Computed values

Task: estimate the PBE0-D3(BJ)/SMD//B3LYP-D4 with no outer waters result for the aqueous half-reaction [Cr(OH)(H2O)5]²⁺ + H⁺ + e⁻ ⇌ [Cr(H2O)6]²⁺ (remark: the same calculation in ωB97M-V/SMD missed its lab check; the method's mean absolute error on like measurements is 0.38 V).
Answer: standard reduction potential vs SHE 0.18 V

Task: estimate the PBE0-D3(BJ)/SMD//B3LYP-D4 with no outer waters and a literature proton hydration energy result for the aqueous half-reaction [AuCl(H2O)3]²⁺ + 2 e⁻ ⇌ [AuCl(H2O)] + 2 H2O (remark: the same calculation in ωB97M-V/SMD missed its lab check; the method's mean absolute error on like measurements is 0.38 V).
Answer: standard reduction potential vs SHE 1.99 V

Task: estimate the DLPNO-CCSD(T)/CBS//B3LYP-D4 plus ωB97M-V/SMD solvation with no outer waters result for the electrochemical reduction of [Pd(OH)5(H2O)]⁻(aq) to [Pd(OH)3(H2O)]⁻(aq) + 2 H2O by 2 e⁻ and 2 H⁺ (remark: the same calculation in ωB97M-V/SMD missed its lab check; the method's mean absolute error on like measurements is 0.29 V).
Answer: standard reduction potential vs SHE 1.46 V

Task: estimate the ωB97M-V/SMD//B3LYP-D4 with 12 explicit outer waters result for the aqueous half-reaction [AsO3(OH)]²⁻ + 2 H⁺ + 2 e⁻ ⇌ [AsO2(OH)]²⁻ + H2O (remark: the method's mean absolute error on like measurements is 0.19 V).
Answer: standard reduction potential vs SHE 0.10 V